First-principles data

r²SCAN+D3(BJ) gives AlSbSe4 [C2/m] a density of states within about 0.4 eV of the Fermi level of 0.408 states/eV per atom.

AM05 gives a neutral Mg monovacancy (next to 10 Mg, 1 Si and 1 Zn) in hexagonal Mg14 Si1 Zn1 [P-6m2, no. 187] (32-site supercell) a density of states within about 0.4 eV of the Fermi level of 0.409 states/eV per atom.

LDA gives Ti4PbSn [Amm2] a density of states within about 0.4 eV of the Fermi level of 1.033 states/eV per atom.

N12 predicts that FeCoNiB3 [Cm] has a density of states within about 0.4 eV of the Fermi level of 0.498 states/eV per atom, a spin polarisation near the Fermi level of -6.39 % and a largest spin moment on one atom of 0.831 μB.

HSEsol+SOC gives hexagonal C2 In1 Se1 Zr4 [P-6m2, no. 187] a density of states within about 0.4 eV of the Fermi level of 0.189 states/eV per atom.

TM gives trigonal C2 N4 Nb1 Ti5 [P3m1, no. 156] a density of states within about 0.4 eV of the Fermi level of 0.341 states/eV per atom.

HSE06 predicts that Al incorporated on the Fe sublattice (8-fold site) in hexagonal Fe5 Ge3 [P63/mcm, no. 193] (site fraction 1/20) has a density of states within about 0.4 eV of the Fermi level of 0.344 states/eV per atom, a spin polarisation near the Fermi level of -18.25 %, a net spin moment of the cell of 54.27 μB and a largest spin moment on one atom of 3.196 μB.

vdW-DF-C09 gives tetragonal Ba3 Mg4 Zn4 [I-42m, no. 121] a density of states within about 0.4 eV of the Fermi level of 0.797 states/eV per atom.

optB88-vdW predicts that orthorhombic Ca2 Ge3 In1 Ir4 [C222, no. 21] has a density of states within about 0.4 eV of the Fermi level of 0.427 states/eV per atom.

EV93 predicts that Cd incorporated on the Cu sublattice (site 2 of 2) in triclinic Cu4 Ni1 S7 Si2 [P1, no. 1] (site fraction 1/8) has a density of states within about 0.4 eV of the Fermi level of 0.335 states/eV per atom, a spin polarisation near the Fermi level of -31.62 %, a net spin moment of the cell of 2.93 μB and a largest spin moment on one atom of 0.915 μB.

PBEsol predicts that rhombohedral Cr7 Nb6 [R-3m, no. 166] has a density of states within about 0.4 eV of the Fermi level of 1.039 states/eV per atom.

r2SCAN predicts that a neutral Ti vacancy (11-fold site) in Ti5GaSi2 [I4/mcm] (32-atom cell) has a density of states within about 0.4 eV of the Fermi level of 1.032 states/eV per atom.